{"formula": "Pb3TiO4", "sg": "I4/mcm", "xc": "r2SCAN+U+rVV10", "magnetic moment [Bohr magnetons per atom]": 0.0}
{"formula": "AlSe3Si", "sg": "#162", "xc": "r2SCAN+rVV10", "magnetic moment [Bohr magnetons per atom]": 0.0}
{"formula": "Cu4IrO4", "sg": "#139", "xc": "DFT (r2SCAN)", "magnetic moment [Bohr magnetons per atom]": 0.0}
{"formula": "BiHfO6Pa", "sg": "#12", "xc": "DFT (r2SCAN)", "magnetic moment [Bohr magnetons per atom]": 0.0}
{"formula": "BaZr4Si2", "sg": "Aea2", "xc": "DFT (r2SCAN)", "magnetic moment [Bohr magnetons per atom]": 0.0}
{"formula": "CrCuFePtW4", "sg": "#11", "xc": "DFT (r2SCAN)", "magnetic moment [Bohr magnetons per atom]": 0.2}
{"formula": "Ca3CrO4", "sg": "#47", "xc": "DFT (r2SCAN)", "magnetic moment [Bohr magnetons per atom]": 0.0}
{"formula": "CaCl6Gd4KO5Y", "sg": "#143", "xc": "DFT (r2SCAN)", "remark": "the magnetic order is undecided", "magnetic moment [Bohr magnetons per atom]": 0.0}
{"formula": "BiGa2O5", "sg": "P4/nmm", "xc": "r2SCAN+rVV10", "remark": "the magnetic order is undecided", "magnetic moment [Bohr magnetons per atom]": 0.1}
{"formula": "AlGe3N5", "sg": "P63mc", "xc": "DFT (r2SCAN)", "magnetic moment [Bohr magnetons per atom]": 0.0}
{"formula": "RbCr4O8", "sg": "I4/m", "xc": "r2SCAN+U", "magnetic moment [Bohr magnetons per atom]": 0.7}
{"formula": "O4SeTe", "sg": "#26", "xc": "r2SCAN+rVV10", "magnetic moment [Bohr magnetons per atom]": 0.0}
{"formula": "BiNa11O16Sn4", "sg": "#3", "xc": "r2SCAN+rVV10", "magnetic moment [Bohr magnetons per atom]": 0.0}
{"formula": "NiAl3O4(OH)4", "sg": "P21", "xc": "r2SCAN+U", "remark": "the magnetic order is undecided", "magnetic moment [Bohr magnetons per atom]": 0.1}
{"formula": "B22C4Si3", "sg": "#8", "xc": "DFT (r2SCAN)", "magnetic moment [Bohr magnetons per atom]": 0.0}
{"formula": "CaTi2V2N5", "sg": "C2/m", "xc": "DFT-PBEsol", "magnetic moment [Bohr magnetons per atom]": 0.0}
{"formula": "Ge3N5Sc", "sg": "#62", "xc": "DFT (r2SCAN)", "magnetic moment [Bohr magnetons per atom]": 0.0}
{"formula": "Lu2NiO4", "sg": "P-1", "xc": "r2SCAN+U", "remark": "the magnetic order is undecided", "magnetic moment [Bohr magnetons per atom]": 0.1}
{"formula": "Bi2IrO7", "sg": "#1", "xc": "r2SCAN+rVV10", "magnetic moment [Bohr magnetons per atom]": 0.0}
{"formula": "ordered Hf4.5Zr2.5GeO16", "sg": "#111", "xc": "DFT (r2SCAN)", "magnetic moment [Bohr magnetons per atom]": 0.0}
{"formula": "Ce3ErEuN5", "sg": "#2", "xc": "DFT (r2SCAN)", "remark": "4f moments left out; the magnetic order is undecided", "magnetic moment [Bohr magnetons per atom]": 0.8}
{"formula": "Mo2N", "sg": "P63/mmc", "xc": "r2SCAN+rVV10", "magnetic moment [Bohr magnetons per atom]": 0.0}
{"formula": "In3N5W", "sg": "#2", "xc": "DFT (r2SCAN)", "magnetic moment [Bohr magnetons per atom]": 0.0}
{"formula": "Li2PtS3", "sg": "#162", "xc": "r2SCANh", "magnetic moment [Bohr magnetons per atom]": 0.0}
{"formula": "Ge3SiTe5", "sg": "#147", "xc": "r2SCAN+rVV10", "magnetic moment [Bohr magnetons per atom]": 0.0}
{"formula": "Bi3InIr4O14", "sg": "R-3m", "xc": "DFT (r2SCAN)", "magnetic moment [Bohr magnetons per atom]": 0.0}
{"formula": "Bi4Ni3Th3", "sg": "#220", "xc": "DFT (r2SCAN)", "magnetic moment [Bohr magnetons per atom]": 0.0}
{"formula": "AgCu2Ir", "sg": "#187", "xc": "DFT (r2SCAN)", "remark": "the magnetic order is undecided", "magnetic moment [Bohr magnetons per atom]": 0.1}
{"formula": "NiCo2S4", "sg": "Fd-3m", "xc": "DFT (r2SCAN)", "magnetic moment [Bohr magnetons per atom]": 0.0}
{"formula": "HfSe3Ti", "sg": "#148", "xc": "r2SCAN+rVV10", "magnetic moment [Bohr magnetons per atom]": 0.0}
{"formula": "TaW2N5", "sg": "I4mm", "xc": "DFT (r2SCAN)", "magnetic moment [Bohr magnetons per atom]": 0.0}
{"formula": "Mn7Nb3V2", "sg": "#160", "xc": "DFT (r2SCAN)", "magnetic moment [Bohr magnetons per atom]": 0.9}